Computed values

Rb2TeSe2 [Cmc21], electrons by HSE06 with spin–orbit coupling => S (600 K, doping 1e+18 cm⁻³) -577 μV/K, S (600 K, doping 1e+19 cm⁻³) -379 μV/K, S (600 K, doping 1e+20 cm⁻³) -184 μV/K, S (600 K, doping 1e+21 cm⁻³) -44 μV/K
AgInS2 [Pna21] by r²SCAN => average second-order on-site IFC of Ag atoms 43 N/m, average second-order on-site IFC of In atoms 156 N/m, average second-order on-site IFC of S atoms 127 N/m
Pd5ZnP [P4/mmm] by r²SCAN => room-temperature resistivity 12 μΩ cm
Cu3NbSe2S2 [Cmm2], at 300 K by r²SCAN => phonon frequency at 50% of cumulative κ_lat (grain size 100 nm) 48 cm-1, phonon frequency at 90% of cumulative κ_lat (grain size 100 nm) 71 cm-1
ordered Ga0.75Al0.25N [Pm] by r²SCAN => ferroelectric switching barrier (upper bound) 501 meV/atom, upper limit of the intrinsic coercive field 194 MV/cm, nonpolar reference energy per atom above the polar state 421 meV/atom
Rb2MnTe2 [Ibam] by r2SCAN+rVV10 => rms atomic displacement of rubidium per Cartesian direction at 0 K 0.057 Å, rms atomic displacement of manganese per Cartesian direction at 0 K 0.052 Å, rms atomic displacement of tellurium per Cartesian direction at 0 K 0.047 Å
Ba2LaZn2TaO8 [P4/mmm], electrons by HSE06 with spin–orbit coupling => maximum S²σ/τ at 300 K 5.0 ×10¹⁰ W/(m K² s), maximum S²σ/τ at 600 K 9.8 ×10¹⁰ W/(m K² s), maximum S²σ/τ at 900 K 14 ×10¹⁰ W/(m K² s)
Mg2MnN2 [C2/m], temperature: 300 K by r²SCAN => lattice contribution to the thermal conductivity 14 W/m-K, isotopically pure lattice thermal conductivity 14 W/m-K, lattice thermal conductivity at a grain size of 100 nm 7.7 W/m-K, thermal diffusivity α (lattice only) 5.2 mm²/s, isochoric volumetric heat capacity 2.67 MJ/(m³ K), heat-capacity-weighted anharmonic linewidth (% of frequency) 1.3
LiBaMnO3 [Cmcm] by r2SCAN+U => constant-volume specific heat (Cv, 298 K) 0.489 J g⁻¹ K⁻¹
Ca3ScRhO6 [R-3c], at 600 K by r²SCAN => lattice contribution to the thermal conductivity 2.7 W/m-K, isotopically pure lattice thermal conductivity 2.7 W/m-K, lattice thermal conductivity at a grain size of 100 nm 2.5 W/m-K, thermal diffusivity α (lattice only) 0.85 mm²/s, isochoric volumetric heat capacity 3.22 MJ/(m³ K), heat-capacity-weighted anharmonic linewidth (% of frequency) 5.3
PtCrSbO6 [P42nm], at 600 K by r2SCAN+U => lattice contribution to the thermal conductivity 14 W/m-K, isotopically pure lattice thermal conductivity 14 W/m-K, lattice thermal conductivity at a grain size of 100 nm 9.2 W/m-K, thermal diffusivity α (lattice only) 4.1 mm²/s, isochoric volumetric heat capacity 3.46 MJ/(m³ K), heat-capacity-weighted anharmonic linewidth (% of frequency) 1.3
Ca2NiMnO6 [P312] by r2SCAN+U => vibrational Helmholtz energy A_vib at 50 K 72 meV/atom, vibrational Helmholtz energy A_vib at 100 K 71 meV/atom, vibrational Helmholtz energy A_vib at 200 K 64 meV/atom, vibrational Helmholtz energy A_vib at 298 K 51 meV/atom, vibrational Helmholtz energy A_vib at 600 K -26 meV/atom, vibrational Helmholtz energy A_vib at 1000 K -182 meV/atom
HfRh3Zn2 [P-3m1] by r²SCAN => ρ (I ∥ a) at 300 K 9.4 μΩ cm, ρ_c(300 K) 13 μΩ cm
Li2MnSiO4 [Pc], at 600 K by r2SCAN+U => phonon frequency at 50% of cumulative κ_lat (grain size 100 nm) 76 cm-1, phonon frequency at 90% of cumulative κ_lat (grain size 100 nm) 197 cm-1
MgVO3 [Cmcm], at 300 K by r2SCAN+U => a-axis phonon thermal conductivity κ_ph 14 W/m-K, κ_L,b 10 W/m-K, lattice thermal conductivity along [001] 14 W/m-K
ZnIn2TeS3 [P1], electrons by HSE06 with spin–orbit coupling => maximum S²σ/τ at 300 K 1.8 ×10¹⁰ W/(m K² s), maximum S²σ/τ at 600 K 4.8 ×10¹⁰ W/(m K² s), maximum S²σ/τ at 900 K 11 ×10¹⁰ W/(m K² s)